{"formula": "MgAgCaSi2", "sg": "I-4m2", "xc": "TPSS", "ΔHf [eV/atom]": -0.34}
{"formula": "Ba2SrHf3O9", "sg": "P-3m1", "xc": "MACE-MPA-0 (machine-learned potential)", "ΔHf [eV/atom]": -3.52}
{"formula": "Cs3KAg2Sb2", "sg": "Pm", "xc": "PET-OMat-S+D3(BJ) (machine-learned potential)", "ΔHf [eV/atom]": -0.35}
{"formula": "CaAg2Sn3", "sg": "P6/mmm", "xc": "RPA@r2SCAN", "remark": "doubtful: it includes the strain energy of another functional's geometry", "ΔHf [eV/atom]": -0.08}
{"formula": "SnMgN2", "sg": "I-42d", "xc": "mBEEF", "remark": "doubtful: it includes the strain energy of another functional's geometry", "ΔHf [eV/atom]": -0.45}
{"formula": "Lu2Te3", "sg": "P2_1/m", "xc": "r2SCAN", "ΔHf [eV/atom]": -1.54}
{"formula": "TiWNbC3", "sg": "Cm", "xc": "r2SCAN+SOC", "ΔHf [eV/atom]": -0.23}
{"formula": "Lu3GaC2F4", "sg": "Cm", "xc": "PET-MAD-S 1.6 (machine-learned potential)", "ΔHf [eV/atom]": -2.35}
{"formula": "Li2RbCsS2", "sg": "P4mm", "xc": "PBEsol", "ΔHf [eV/atom]": -1.23}
{"formula": "CoNiS2", "sg": "P-4m2", "xc": "HSE06", "remark": "not the ground state; doubtful: it includes the strain energy of another functional's geometry", "ΔHf [eV/atom]": -0.30}
{"formula": "IrSrGe3", "sg": "I4mm", "xc": "HSE06", "ΔHf [eV/atom]": -0.58}
{"formula": "GaAlZn4Sr2Ge2", "sg": "Amm2", "xc": "PBEsol+D3(BJ)", "ΔHf [eV/atom]": -0.40}
{"formula": "NiZrSi4", "sg": "R-3m", "xc": "PBEsol", "ΔHf [eV/atom]": -0.49}
{"formula": "Au4SbPBi2", "sg": "I-4", "xc": "PBEsol", "ΔHf [eV/atom]": 0.11}
{"formula": "Ni4LaMg", "sg": "F-43m", "xc": "HSE06", "remark": "doubtful: it includes the strain energy of another functional's geometry", "ΔHf [eV/atom]": -0.24}
{"formula": "BiBa2SbO5", "sg": "P2_1", "xc": "r2SCAN", "ΔHf [eV/atom]": -2.17}